First-principles data

compound	symmetry	system	method	remark	ionisation energy [eV]
ordered InTe0.5Se0.5	R3m	atomically thin sheet, 1-layer	HSE06	doubtful	6.07
ordered GaTe0.25Se0.75	P2/m	atomically thin sheet, 1-layer	PBE+D3(BJ)	doubtful	5.41
cotunnite-type PbF2	-	(010) face, 7.7 Å slab	PBE	-	6.79
PbS2	I4/mcm	(100) surface, 12.1 Å film	PBE	-	4.68
ordered HgSe0.8Te0.2	I-4m2	(100) face, 6.6 Å slab	LDA	-	5.26
Sb4SSeTe4	Cm	sheet, 1 layer	PBE0@PBE	doubtful	5.98
GeP	-	arsenic on the germanium site (site 3 of 3) in a sheet, site fraction 1/18	PBEsol	-	4.32
ordered Mg0.2Cd0.2Zn0.6S	R3m	(11-20) face, 3.8 Å slab	WC	-	6.16
MgCdCl4	C2/m	sheet, 1 layer	PBE+D3(BJ)	-	7.90
Mo2Te3S	Cm	sheet, 2 layers	r2SCAN	doubtful	4.42
MgCd2O3	P3m1	(11-20) surface, 3.5 Å film	r2SCAN	-	5.71
ordered Hf0.5Zr0.5O2	P21	(100) face, 15.3 Å slab	PBE	-	7.22
BiSbTe3	-	atomically thin sheet	r2SCAN	-	5.25
Cs2MoTlF6	Fm-3m	(110) face, 6.8 Å slab	LDA	-	2.94
ordered Ga0.5Al0.5P	Pmn21	(100) face, 5.8 Å slab	rSCAN	-	6.00
K2PtS2	Immm	(010) face, 10.3 Å slab	RPBE	-	3.97